Simulation summary

rocksalt ZnO, Ru<sub>Zn</sub> defect, 1 in 27 | vdW-DF-cx (remark: doubtful: it includes the strain energy of another functional's geometry) | substitution energy: 3.29 eV